compound & space group & system & theory & remark & result \\
\hline
zinc-blende AlAs & F-43m & O on As's site next to O on As's site, charge +2 & r²SCAN & such values missed their lab check; one k-point can split like atoms by about 0.3 eV & initial-state As 3d binding-energy shift from the perfect crystal (mean over 2 atoms 3.1 Å from the defect's centre) 0.45 eV; initial-state As 3d binding-energy shift from the perfect crystal (mean over 2 atoms 3.5 Å from the defect's centre) 0.69 eV; initial-state As 3d binding-energy shift from the perfect crystal (mean over 3 atoms 4.3 Å from the defect's centre) 0.52 eV \\
cubic GaAs & - & Rh interstitial defect (Rh$_{i}$), charge -1 & r²SCAN & such values missed their lab check; one k-point can split like atoms by about 0.3 eV & initial-state As 3d binding-energy shift from the perfect crystal (mean over 3 atoms 2.5 Å from the defect's centre) -0.41 eV; initial-state As 3d binding-energy shift from the perfect crystal (one atom 3.1 Å from the defect's centre) -0.20 eV; initial-state As 3d binding-energy shift from the perfect crystal (mean over 3 atoms 4.1 Å from the defect's centre) -0.25 eV; initial-state As 3d binding-energy shift from the perfect crystal (one atom 4.6 Å from the defect's centre) -0.20 eV \\